Within HSE06 on r2SCAN geometries, an O atom (bonded to 3 In and 1 Zn; 3.06 Å from the defect) at interstitial H (charge -1; as a hydroxyl; nearest metals Zn at 2.4 Å, Zn at 2.5 Å, In at 2.7 Å, In at 2.7 Å and In at 3.5 Å) in amorphous indium-zinc oxide (5:1 In:Zn) (remark: such values missed their lab check; a learned potential made the glass; it may ionize in a larger cell; metals trap two of the electrons, and in HSE06 such forms are almost never as stable as charge +1; includes a lasting rearrangement of the glass; the sign means little, as η is near 1) is found to have a quadrupole coupling C_Q of ¹⁷O of -3.30 MHz.
gaseous VCl (name: vanadium monochloride) was studied in binary-encounter-Bethe (BEB) theory on Hartree-Fock orbitals with an ωB97M-V threshold (remark: not checked against measurements; its ionization threshold is unsure; Hartree-Fock's electronic state may differ from DFT's), where its total electron-impact ionization cross section at 8 eV equals 0.113 Å², its total electron-impact ionization cross section at 10 eV equals 0.549 Å², its total electron-impact ionization cross section at 12 eV equals 1.07 Å², its total electron-impact ionization cross section at 15 eV equals 2.34 Å², its total electron-impact ionization cross section at 20 eV equals 4.14 Å² and its total electron-impact ionization cross section at 30 eV equals 6.08 Å².
Within DFT-r2SCAN, Ru migration by the interstitial mechanism in Ta4N3 (space group I4/mmm) (an ordered alloy) (remark: not checked against measurements; a lower path may be missing) is found to have a migration barrier (within the (001) plane) of 2.91 eV, a migration barrier (in all three dimensions) of 3.24 eV and a solution energy at the highest saddle (against bulk Ru) of 8.96 eV.
Within LAK with a full core hole on r2SCAN geometries, an O atom (neighbours Ga at 1.83 Å (which has 4 O), Ga at 1.85 Å (4 O), Zn at 1.99 Å (4 O); 3.11 Å from the defect) at an O vacancy (charge +2; the missing O was bonded to 3 Ga; nearest metals Ga at 2.5 Å, Ga at 2.6 Å, Ga at 2.8 Å, Zn at 3.5 Å and Ga at 3.6 Å) in amorphous 1:2:1 indium-gallium-zinc oxide (remark: such values missed their lab check; a learned potential made the glass; includes a lasting rearrangement of the glass) is found to have a shift of the onset of the O K-edge absorption (relative to the same atom without the defect) of -0.46 eV and a shift of the centroid of the O K-edge absorption (relative to the same atom without the defect) of -0.24 eV.
Within HSE06//r2SCAN+rVV10, hydroxylated monoclinic ZrO2 (-111) surface with 4.5 bridging OH/nm², after uptake of 0.8 HF/nm² (1.33 nm² cell) (remark: a rebuilt layer, which a real surface needn't reach) is found to have a highest occupied level of the slab (relative to vacuum) of -7.30 eV and a lowest unoccupied level of the slab (relative to vacuum) of -1.82 eV.
Within DFT-r2SCAN, a vacancy of Si in fluorite-type CoSi2 (space group Fm-3m) (remark: not checked against measurements) is found to have a relaxation volume of -4.8 Å³, a slope of the formation energy with tensile biaxial strain in the (001) plane of 47 meV/% and a slope of the formation energy with tensile strain under uniaxial stress along [100] of 15 meV/%.
Within r2SCAN+rVV10, Sb replacing one Ge atom in isolated 1L puckered GeS (remark: such values missed their lab check) is found to have a transition level above valence band (+1/0) of 1.04 eV, a transition level below conduction band (+1/0) of 0.95 eV, a transition level relative to the vacuum level (+1/0) of -4.30 eV, a transition level above valence band (0/-1) of 1.51 eV, a transition level below conduction band (0/-1) of 0.47 eV and a transition level relative to the vacuum level (0/-1) of -3.83 eV.
Within r2SCAN on HSE06 geometries, the Mo_i defect in silicon (charge +1, spin 1/2, about C3v symmetry, nucleus: Si with 4 Si at 2.34 to 2.35 Å, 4.83 Å from the atom with the most spin) (remark: sensitive to the k-mesh) is found to have a net spin on the atom (in its Voronoi cell) of 0.046 electrons.
Within PBE0-D3(BJ), gaseous Cu(acac)(PMe3) (acac: acetylacetonato) is found to have a dipole moment of 3.49 D, a HOMO energy of -5.52 eV, a theoretical HOMO-LUMO gap of 5.09 eV, a zero-point energy of 595.5 kJ/mol, a standard entropy at 298 K of 558 J/(mol K) and a harmonic wavenumber of the strongest infrared band of 1657 cm-1.
Within rev-vdW-DF2//r2SCAN+rVV10, the reaction Sn* + F* + Hacac(g) → Sn(acac)* + HF(g) at a top Sn atom (originally bonded to 5 O and 1 F) on fluorinated rutile SnO2(110) (9.3 F/nm²) (1.29 nm² cell) (remark: not checked against measurements; sensitive to the slab's thickness) is found to have a reaction energy of the ligand's uptake of 0.17 eV.
Within HSE06 on r2SCAN geometries, an O atom (neighbours Zn at 1.95 Å (which has 4 O), Zn at 1.96 Å (4 O), Zn at 2.04 Å (5 O), In at 2.32 Å (5 O); 3.3 Å from the defect) at an O vacancy (charge +1; the missing O was bonded to 2 In, 1 Ga and 1 Zn; nearest metals In at 2.1 Å, Zn at 2.3 Å, In at 2.6 Å, In at 3.2 Å and Ga at 3.2 Å) in amorphous In-Ga-Zn oxide (In:Ga:Zn = 5:1:3) (remark: not checked against measurements; a learned potential made the glass; it may ionize in a larger cell; this form is never the stable one in HSE06) is found to have an isotropic ¹⁷O hyperfine coupling of -73.0 MHz, a principal ¹⁷O hyperfine value (smallest in size) of -59.4 MHz, a principal ¹⁷O hyperfine value (middle in size) of -59.6 MHz and a principal ¹⁷O hyperfine value (largest in size) of -99.9 MHz.
monoclinic (P21/c) Hf0.5Zr0.5O2 with uncompensated vacancies on 6.25% of the O sites (stress-free, one quasi-random Hf16Zr16O60 cell) was studied in r2SCAN+rVV10, where its mean Bader charge of Hf equals 2.69 e, its mean Bader charge of Zr equals 2.40 e and its mean Bader charge of O equals -1.36 e.
Within r2SCAN-D4//ωB97X-D3(BJ), gaseous RhH(NH2)Cl3 (remark: the singlet is spin-contaminated, so the true gap may be twice this; a species has a lower, rearranged form) is found to have an energy of the singlet relative to the triplet of 11.1 kJ/mol.
monoclinic ZrO2 (P21/c) alloyed with La and Ta at 6.25% and 6.25% of the metal sites, respectively (clamped to the polar phase's (001) plane at -2% biaxial strain, in its own lowest orientation, one quasi-random Zr28La2Ta2O64 cell) was studied in DFT-PBEsol (remark: not checked against measurements), where its mean static permittivity (at fixed strain) equals 21.3, its static permittivity normal to the film (at fixed strain, with its long axis along the film's normal and its twofold axis in the film's plane) equals 17.5, its mean optical permittivity equals 5.34, its lowest principal static permittivity (at fixed strain) equals 17.4, its middle principal static permittivity (at fixed strain) equals 22.0 and its highest principal static permittivity (at fixed strain) equals 24.5.
An O atom (bonded to 3 Ga; 3.11 Å from the defect) at an O vacancy holding two H (charge +2; as one H on metal and a hydroxyl; the missing O was bonded to 3 Ga; nearest metals Ga at 1.8 Å, Ga at 1.8 Å, Ga at 2.6 Å, Ga at 3.1 Å and Ga at 3.5 Å) in amorphous Ga2O3 was studied in DFT-r2SCAN (remark: not checked against measurements; a learned potential made the glass; without the cell's charged background, about 0.2 eV higher per unit of positive charge; with the core hole its sign may differ), where its initial-state O 1s binding-energy shift (relative to its element's mean in the defect-free film) equals 0.11 eV and its initial-state O 1s binding-energy shift (relative to the same atom without the defect) equals 0.05 eV.
Within HSEsol, F on O's site next to a vacancy of Al in α-Al2O3 (space group R-3c) (in its lowest form at each charge) (remark: its two charges lie on unlike sites or axes; not checked against measurements) is found to have a transition level above valence band (-1/-2) of 1.70 eV, a pressure coefficient of the transition level's height above the valence band (-1/-2) of 4 meV/GPa and a pressure coefficient of the transition level's depth below the conduction band (-1/-2) of 45 meV/GPa.
Within DFT-PBEsol, the Σ31 (7-32)[11-2] symmetric tilt grain boundary in fcc Al (remark: not checked against measurements) is found to have a work of separation of 1.83 J/m².
Within RPBE//rev-vdW-DF2, CH3C(CH2)N on W(110) (remark: the same calculation in rev-vdW-DF2 missed its lab check) is found to have a formation energy (against CH4(g), NH3(g) and H2(g)) of 2.06 eV.
Within r2SCAN+rVV10, a surface Mo atom (bonded to 10 Mo, and to S of the adsorbate; level with the adsorbate-free surface's top heavy atom; one of 3 alike) beside reacted COS (split into CO (on Mo) and S (on Mo)) on clean (110) surface of molybdenum (coverage 0.89 per nm²) (remark: other products may be lower) is found to have a shortest bond length Mo-Mo of 2.66 Å, a longest bond length Mo-Mo of 3.32 Å and a bond length Mo-S (to the adsorbate) of 2.38 Å.
Within optB88-vdW//PBE0-D3(BJ), the gas-phase reaction Ti(N(CH3)2)4 → Ti(N(CH3)2)3 + N(CH3)2 (remark: not checked against measurements) is found to have a reaction enthalpy at 298 K of 341.2 kJ/mol.
Within DD-r2SCAN + one-dimensional multiphonon theory with HSE06 coupling, C on O's site next to interstitial H in alpha-quartz SiO2 (space group P3221) (net spin 0 μB at charge +1 and 1 μB at charge 0) (remark: such values missed their lab check badly, and real capture can be far faster) is found to have a direct multiphonon capture cross-section at 300 K (hole capture at charge 0) of 3.2e-22 cm².
Within ωB97X-D3(BJ), gaseous BOCl (name: chlorooxoboron) is found to have a Hirshfeld charge on the B atom of 0.32 e, a Hirshfeld charge on the O atom of -0.36 e and a Hirshfeld charge on the Cl atom of 0.04 e.
Within transition-state theory on r2SCAN+rVV10, the reaction Si-Si + HF → Si-F + H-Si of one molecule with one Si-Si bond in hydrogenated amorphous silicon, with 10% H (modelled as H12Si108) (at one 2.49 Å bond picked for a low transition state, with the attacked Si bonded to 4 Si, and the leaving Si to 4 Si at angles of 82°, 111° and 132° to the bond) (remark: not checked against measurements; a learned potential made the glass; other bonds change too; some cells of the glass have a lower form; the highest of 2 saddles; no tunnelling or back reaction) is found to have a log10 of the rate per bond in s⁻¹ (in equilibrium with the gas at 1 bar, 400 °C) of 2.4 and a log10 of the rate per bond in s⁻¹ (in equilibrium with the gas at 1 bar, 900 °C) of 4.2.
Within harmonic transition-state theory on r2SCAN+rVV10//rev-vdW-DF2, the reaction Ir(EtCp)(cod)* + O* → Ir(EtCp)* + cyclo[CH(O)CH2CH2CHCHCH2CH2CH]* on Ir(111) (cod: 1,5-cyclooctadiene) (remark: the same calculation in rev-vdW-DF2 missed its lab check on barriers; the path may rise further; only an estimate, as no saddle converged) is found to have a log10 of the forward rate constant in s⁻¹ (200 °C, per site at unit coverages) of 10.1, a log10 of the forward rate constant in s⁻¹ (300 °C, per site at unit coverages) of 10.4, a log10 of the forward rate constant in s⁻¹ (400 °C, per site at unit coverages) of 10.6 and a log10 of the backward rate constant in s⁻¹ (300 °C, per site at unit coverages) of -10.0.